Calculated properties

We ran r2SCAN-D4//ωB97X-D3(BJ) on gaseous IrCl(PF3)2 (name: chlorobis(trifluorophosphine)iridium) (remark: not checked against measurements) and found that its vertical ionization energy is 9.19 eV, its adiabatic IP is 8.85 eV, its vertical electron affinity is 1.57 eV, its adiabatic electron affinity Eea is 2.31 eV and its first VDE of the corresponding monoanion is 2.93 eV.
When gaseous AlCl3(C2H4) (name: trichloro(ethylene)aluminium) is calculated with CCSD(T)//ωB97X-D3(BJ) (remark: not checked against measurements), the vertical ionization energy is 11.40 eV, the vertical electron affinity is -0.01 eV, the adiabatic electron affinity Eea is 1.82 eV and the first VDE of the corresponding monoanion is 3.07 eV.
We ran PBE0-D3(BJ)//ωB97X-D3(BJ) on gaseous Zn(OSiMe3) (name: (trimethylsiloxo)zinc) (remark: not checked against measurements) and found that its vertical ionization energy is 8.47 eV, its adiabatic ionization energy (rearranged cation) is 6.09 eV, its vertical electron affinity is 1.59 eV, its adiabatic electron affinity Eea is 1.86 eV and its first VDE of the corresponding monoanion is 2.24 eV.
When gaseous Rh(C2H4)(CO) (name: carbonyl(ethylene)rhodium) is calculated with r2SCAN-D4//ωB97X-D3(BJ) (remark: not checked against measurements), the vertical ionization energy is 8.26 eV, the vertical electron affinity is 1.46 eV, the adiabatic electron affinity Eea is 1.70 eV and the first VDE of the corresponding monoanion is 1.83 eV.
When gaseous SiH2F2 (name: difluorosilane) is calculated with r2SCAN-D4//ωB97X-D3(BJ) (remark: this method's mean absolute error is over its lab check's limit), the vertical ionization energy is 12.40 eV.
When gaseous LaCl2Br (name: bromodichlorolanthanum) is calculated with CCSD(T)//ωB97X-D3(BJ), the vertical ionization energy is 10.64 eV.
We ran CCSD(T)//ωB97X-D3(BJ) on gaseous LuMe2 (name: dimethyllutetium) (remark: not checked against measurements) and found that its vertical ionization energy is 5.98 eV, its adiabatic IP is 5.96 eV, its vertical electron affinity is 1.08 eV, its adiabatic electron affinity Eea is 1.18 eV and its first VDE of the corresponding monoanion is 1.16 eV.
We ran r2SCAN-D4//ωB97X-D3(BJ) on gaseous ZnH(OEt) (name: ethoxohydridozinc) (remark: not checked against measurements) and found that its vertical ionization energy is 9.32 eV and its adiabatic IP is 8.97 eV.
When gaseous NI3 (name: nitrogen triiodide) is calculated with ωB97M-V//ωB97X-D3(BJ), the vertical ionization energy is 8.72 eV.
When gaseous AlCl3(thf) (name: trichloro(tetrahydrofuran)aluminium) is calculated with ωB97M-V//ωB97X-D3(BJ) (remark: not checked against measurements), the vertical ionization energy is 10.74 eV and the adiabatic IP is 9.94 eV.
We ran r2SCAN-D4//ωB97X-D3(BJ) on gaseous IrCp(CO)(PMe3) (name: carbonyl(cyclopentadienyl)(trimethylphosphine)iridium) (remark: not checked against measurements) and found that its vertical ionization energy is 6.48 eV and its adiabatic IP is 6.27 eV.
We ran CCSD(T)//ωB97X-D3(BJ) on gaseous CHF2I (name: difluoroiodomethane) and found that its vertical ionization energy is 10.17 eV and its adiabatic IP is 9.91 eV.